compound; symmetry; theory; remark; result
AuTl2; I4/mcm; r²SCAN; -; "Au 5d projected DOS at the Fermi level (states/eV per Au atom) 0.065; Tl 6s projected DOS at the Fermi level (states/eV per Tl atom) 0.070; Tl 6p projected DOS at the Fermi level (states/eV per Tl atom) 0.36"
F5 Mo1 Zn1; C2/c, monoclinic; r²SCAN+U; elastically unstable; D_calc 4.44 g/cm^3